r2SCAN+rVV10 predicts that rhombohedral Ba₃YScS₆ (space group R-3c) has a u_rms of S along c at 298 K of 0.088 angstrom and an rms vibrational amplitude of sulfur in a direction perpendicular to c at 298 K of 0.098 angstrom.

r2SCAN+U predicts that hexagonal Cs₅CdNi₄F₁₅ (space group P6₃/mmc) has a u_rms of Cs along c at 298 K of 0.142 angstrom, an rms vibrational amplitude of cesium in a direction perpendicular to c at 298 K of 0.116 angstrom, a u_rms of Cd along c at 298 K of 0.086 angstrom, an rms vibrational amplitude of cadmium in a direction perpendicular to c at 298 K of 0.086 angstrom, a u_rms of Ni along c at 298 K of 0.083 angstrom and an rms vibrational amplitude of nickel in a direction perpendicular to c at 298 K of 0.096 angstrom.

r2SCAN gives orthorhombic Ba₄In₆O₁₃ (space group Iba2) a root-mean-square displacement of barium atoms along a at 298 K of 0.094 angstrom, a b-axis RMS displacement of Ba at 298 K of 0.079 angstrom, a u_rms of Ba along c at 298 K of 0.087 angstrom, a root-mean-square displacement of indium atoms along a at 298 K of 0.073 angstrom, a b-axis RMS displacement of In at 298 K of 0.080 angstrom and a u_rms of In along c at 298 K of 0.072 angstrom.

r2SCAN predicts that GdScS3 (space group Pnma) has a root-mean-square displacement of gadolinium atoms along a at 298 K of 0.080 angstrom, a b-axis RMS displacement of Gd at 298 K of 0.117 angstrom, a u_rms of Gd along c at 298 K of 0.099 angstrom, a root-mean-square displacement of scandium atoms along a at 298 K of 0.082 angstrom, a b-axis RMS displacement of Sc at 298 K of 0.086 angstrom and a u_rms of Sc along c at 298 K of 0.090 angstrom.

r2SCAN predicts that LaSbO4 (space group P21/c) has a root-mean-square displacement of lanthanum atoms along a at 298 K of 0.074 angstrom, a b-axis RMS displacement of La at 298 K of 0.096 angstrom, a u_rms of La along c at 298 K of 0.075 angstrom, a root-mean-square displacement of antimony atoms along a at 298 K of 0.075 angstrom, a b-axis RMS displacement of Sb at 298 K of 0.062 angstrom and a u_rms of Sb along c at 298 K of 0.069 angstrom.

r2SCAN predicts that EuTl2 (space group P63/mmc) has a u_rms of Eu along c at 298 K of 0.133 angstrom, an rms vibrational amplitude of europium in a direction perpendicular to c at 298 K of 0.138 angstrom, a u_rms of Tl along c at 298 K of 0.146 angstrom and an rms vibrational amplitude of thallium in a direction perpendicular to c at 298 K of 0.132 angstrom.

r2SCAN+rVV10 predicts that tetragonal AgGa₂AsSe₂ (space group I-4m2) has a u_rms of Se along c at 298 K of 0.109 angstrom and an rms vibrational amplitude of selenium in a direction perpendicular to c at 298 K of 0.127 angstrom.

r2SCAN predicts that orthorhombic LaPtSi₂ (space group Cmcm) has a root-mean-square displacement of lanthanum atoms along a at 298 K of 0.070 angstrom, a b-axis RMS displacement of La at 298 K of 0.071 angstrom, a u_rms of La along c at 298 K of 0.071 angstrom, a root-mean-square displacement of platinum atoms along a at 298 K of 0.069 angstrom, a b-axis RMS displacement of Pt at 298 K of 0.067 angstrom and a u_rms of Pt along c at 298 K of 0.066 angstrom.

r2SCAN+U gives BeCr2O4 (space group Pnma) a root-mean-square displacement of oxygen atoms along a at 298 K of 0.061 angstrom, a b-axis RMS displacement of O at 298 K of 0.061 angstrom and a u_rms of O along c at 298 K of 0.059 angstrom.

r2SCAN gives rhombohedral Sr₃CaIrO₆ (space group R-3c) a u_rms of Sr along c at 298 K of 0.075 angstrom, an rms vibrational amplitude of strontium in a direction perpendicular to c at 298 K of 0.078 angstrom, a u_rms of Ca along c at 298 K of 0.064 angstrom, an rms vibrational amplitude of calcium in a direction perpendicular to c at 298 K of 0.078 angstrom, a u_rms of Ir along c at 298 K of 0.052 angstrom and an rms vibrational amplitude of iridium in a direction perpendicular to c at 298 K of 0.058 angstrom.

r2SCAN gives monoclinic La₂SiO₅ (space group C2/c) a root-mean-square displacement of oxygen atoms along a at 298 K of 0.106 angstrom, a b-axis RMS displacement of O at 298 K of 0.107 angstrom and a u_rms of O along c at 298 K of 0.104 angstrom.

r2SCAN gives trigonal Pr₃Al₄Si₆ (space group P-3m1) a u_rms of Pr along c at 298 K of 0.075 angstrom, an rms vibrational amplitude of praseodymium in a direction perpendicular to c at 298 K of 0.080 angstrom, a u_rms of Al along c at 298 K of 0.088 angstrom, an rms vibrational amplitude of aluminum in a direction perpendicular to c at 298 K of 0.089 angstrom, a u_rms of Si along c at 298 K of 0.085 angstrom and an rms vibrational amplitude of silicon in a direction perpendicular to c at 298 K of 0.083 angstrom.